First-principles data

## SrPd (space group R-3m)
PBEsol results
enthalpy of formation: -0.44 eV per atom